Computed values

* tetragonal SrMnRuP2 (space group No. 119): DFT (r2SCAN) (remark: not the ground state; doubtful: it relaxed to a cell whose proportions differ from the given one's by over 8%) net magnetization 0.5 Bohr magnetons per atom
* hexagonal MnPd5 (space group No. 189), +2.25% [1-100]/[11-20] shear strain: HISS (remark: not the ground state) net magnetization 1.0 Bohr magnetons per atom
* tetragonal CoIrNi4Cu2 (space group No. 139): DFT (r2SCAN) net magnetization 0.7 Bohr magnetons per atom
* CoZnI3Br (space group P1): DFT-LDA net magnetization 0.5 Bohr magnetons per atom
* trigonal V3S2Se4 (space group No. 164), same cell size and shape as Sn3S2Se4: r2SCAN+D3(BJ) net magnetization 0.4 Bohr magnetons per atom
* cubic LaFeF6 (space group No. 225), +1.6% biaxial strain parallel to (110), zero out-of-plane strain: PBEsol+U net magnetization 0.6 Bohr magnetons per atom
* tetragonal Fe3Cu4Ga (space group No. 123), same cell size and shape as Fe3Co4Ga: optB88-vdW net magnetization 0.9 Bohr magnetons per atom
* monoclinic CoSn (space group No. 11), same cell size and shape as AuSn: AM05 net magnetization 0.7 Bohr magnetons per atom
* tetragonal Ni3Cu (space group No. 139): DFT (r2SCAN) net magnetization 0.5 Bohr magnetons per atom
* cubic Ni7Au (space group No. 225): SCAN net magnetization 0.7 Bohr magnetons per atom
* InVO2 (space group R-3m), +3% shear strain between [0001] and [1-100]: optB88-vdW+U net magnetization 0.5 Bohr magnetons per atom
* monoclinic TiMnAu4 (space group No. 12): DFT (r2SCAN) net magnetization 0.8 Bohr magnetons per atom